Task: estimate the OFR2 result for Sc2Y (#191).
Answer: atomic volume 26.7 Å3/atom

Task: estimate the optPBE-vdW result for Sn3Pb2Si3 (P3m1).
Answer: atomic volume 32.0 Å3/atom

Task: estimate the r²SCAN result for Ca2PdNiZn (#44).
Answer: maximum distance from Pd to its first-shell neighbors 3.015 angstrom

Q: What does HSE06 give for In2Al3As5 (#160)?
A: The calculated lowest direct band-gap energy E_dir is 1.524 eV.

Q: What does r²SCAN give for CuSi (#71) (at 5 GPa)?
A: The density of states N(E) averaged over approximately E_F ± 0.2 eV is 0.236 states/eV per atom and the average electron speed at the Fermi level is 8.518 10⁵ m/s.

Task: estimate the r²SCAN result for Si2GeSn (#166).
Answer: E_form 0.13 eV atom⁻¹

Q: What does HSE06+D3(BJ) give for indium arsenide (#129) (remark: doubtful)?
A: The density of states N(E) averaged over approximately E_F ± 0.2 eV is 0.143 states/eV per atom.

Task: estimate the r²SCAN result for Ga4Sb3As (R3m).
Answer: density of states N(E) averaged over approximately E_F ± 0.2 eV 0.026 states/eV per atom

Task: estimate the SevenNet-l3i5 (machine-learned potential) result for Ti4Ag (#139).
Answer: elastic constant C44 37.79 GPa, ν (Hill average) 0.411, polycrystalline longitudinal sound velocity 4.834 km/s, speed of sound (shear waves, polycrystal) 1.875 km/s and elastic Debye temperature θ_D 244.4 K

Task: estimate the PET-OMat-S (machine-learned potential) result for AgGa3As2Te2 (P-4m2).
Answer: arithmetic mean of the Voigt and Reuss shear moduli 21.81 GPa, aggregate Young's modulus Y (VRH) 56.81 GPa, elastic constant C11 81.03 GPa, elastic constant C12 24.29 GPa, elastic constant C13 36.88 GPa and elastic constant C33 73.23 GPa

Task: estimate the optB88-vdW result for Zr2AlC (#160) (remark: doubtful: it includes the strain energy of another functional's geometry).
Answer: E_form -0.76 eV atom⁻¹

Q: What does MS0 give for Mo3Ru (#71) (on the lattice of Nb3Ru)?
A: The density of states N(E) averaged over approximately E_F ± 0.2 eV is 0.962 states/eV per atom and the average electron speed at the Fermi level is 4.093 10⁵ m/s.